Computed values

We ran r²SCAN on Hf-doped layered hexagonal Al₀.₆₇Sc₀.₃₃N with charge-compensating cation vacancies (Hf on 18.8%, vacancies on 6.25% of cation sites), layers held flat (fully relaxed, single Al₂₀Sc₁₆Hf₉N₄₈ SQS) (remark: not checked against measurements) and found that its energy relative to the wurtzite phase is 18.1 meV per formula unit.
When polar orthorhombic Hf₀.₅Zr₀.₅O₂ (space group 29) with cation-site Eu at 18.8% and compensating O vacancies on 4.69% of the O sublattice (fully relaxed, single Hf₁₃Zr₁₃Eu₆O₆₁ SQS) is calculated with GGA-PBEsol (remark: not checked against measurements; the polar phase is strongly distorted; a more distorted form of the stress-free polar phase is lower), the cell parameter a is 5.250 Å, the b lattice parameter is 5.138 Å and the lattice parameter c is 5.149 Å.
We ran scalar-relativistic CCSD(T) on an isolated pair of neutral P and Fe atoms (lowest electronic state found, relative to the separate atoms) (remark: not checked against measurements) and found that its potential energy of interaction with the atoms 1.1 Å apart is 35.29 eV, its potential energy of interaction with the atoms 1.2 Å apart is 22.23 eV, its potential energy of interaction with the atoms 1.4 Å apart is 7.444 eV, its potential energy of interaction with the atoms 1.5 Å apart is 3.925 eV, its potential energy of interaction with the atoms 1.6 Å apart is 1.560 eV and its potential energy of interaction with the atoms 1.8 Å apart is -0.609 eV.
We ran PBE0-D3(BJ)//ωB97X-D3(BJ) on gaseous MoO2Cl⁻ (triplet, anion of: chlorodioxomolybdenum) (remark: the singlet is spin-contaminated, so the true gap may differ much; a ground state's spin is unsure) and found that its electronic energy of the singlet state with respect to the triplet state is 0.11 eV.
When the etch step (*N)2SiF2 + H2O(g) → (*N)SiF2(OH) + *NH (H2O breaking the Si-N back bond; once the site has reacted with 1 HF) on Si₃N₄ (amorphous, surface NH₂: 4.3 nm⁻², surface NH: 4.3 nm⁻²) (Si site with initial bond lengths Si-F 1.59, 1.61 Å and Si-N 1.73, 1.75 Å, breaking the 1.73 Å bond, 1.16 nm² cell) is calculated with r2SCAN+rVV10 (remark: its edge-sharing tetrahedra may be unusually reactive; one patch of a glass that a learned potential made; one site of one small amorphous model; the surface is metastable, as it has a lower form), the zero-point energy correction to the reaction energy relative to the separated reactants is 0.12 eV.
When the K + Tl system (two neutral atoms in free space) (lowest-energy electronic solution found, head-on encounter, energy as E_CM) is calculated with scalar-relativistic LDA (remark: not checked against measurements; lacks spin-orbit coupling, which matters here), the classical turning point at 1 eV is 2.337 Å, the classical turning point at 3 eV is 2.089 Å, the classical turning point at 10 eV is 1.767 Å, the classical turning point at 30 eV is 1.460 Å and the classical turning point at 100 eV is 1.140 Å.
We ran BEEF-vdW on rev-vdW-DF2 geometries on an ordered monolayer of the phosphonic acid C8H19O3P (R-PO(OH)2 → RPO3H* + H*, R = octyl, H* on a surface anion) on pristine (001) facet of monoclinic-phase WO₃ (remark: this kind of calculation missed its lab check; at one density or more, protons moved, so the layer isn't quite the equation's product) and found that its molecular surface concentration (1.84 or 3.69, whichever has the lower energy per molecule) is 1.84 molecules/nm².
We ran r2SCAN-D4//ωB97X-D3(BJ) on gaseous WH3 (name: tungsten trihydride) (remark: not checked against measurements; a ground state's spin is unsure) and found that its adiabatic ionization energy (rearranged cation) is 8.69 eV.
When a lattice O atom given an initial recoil energy in SiO₂ (α-quartz lattice, CN = 2 (Si), N_atoms = 180, T = 0 K, angle of recoil to [112̄0] ≈ 3°, to an outward bond vector = 22°, impact parameter b = 0.3 Å for O at 4.9 Å along the recoil direction, E_PKA = 39.1 eV, single run) is calculated with r2SCAN molecular dynamics, the ΔE_pot at 314.23 fs (relative to the pristine crystal) is 17.22 eV and the ΔE_pot at 468.65 fs (relative to the pristine crystal) is 14.22 eV.
We ran ωB97M-V/C-PCM//B3LYP-D4 on the solution-phase Si-Si bond oxidation of SiHF₂-SiH₃ (Si cluster model, oxidizer: H₂O₂, solvent: water) (1 M etchant, +3 explicit H2O, multi-step oxidation) (remark: this method missed its lab check) and found that its ΔG‡(25 °C, largest rise from reactants or any earlier minimum) is 70.4 kJ/mol and its common logarithm of the transition-state theory (TST) rate per bond per second in 1 molar etchant at 25 °C is 0.5.
When As in place of one Ru atom in the top plane of the stepped Ru(10-15) surface is calculated with rev-vdW-DF2 (remark: this method missed its lab check on pure metals), the reaction energy of As-for-Ru substitution by AsH₃ gas, with 3/2 H₂(g) and solid Ru as by-products is -3.21 eV and the segregation energy E_seg with respect to the same type of site at a depth of 3.9 Å (negative if this site is favoured) is -3.20 eV.
When an In atom (bonded to 6 O; 3.40 Å from the defect) at an O vacancy (charge +2; the missing O was bonded to 1 In and 2 Ga; nearest metals In at 2.2 Å, Ga at 2.2 Å, Ga at 2.3 Å, In at 3.4 Å and Zn at 3.4 Å) in amorphous multicomponent oxide with In, Ga and Zn cations in a mole ratio of 2:3:1 is calculated with HSE06 on r2SCAN geometries (remark: such values missed their lab check, which had only other elements; a learned potential made the glass), the ¹¹⁵In quadrupolar coupling constant C_Q is -259 MHz.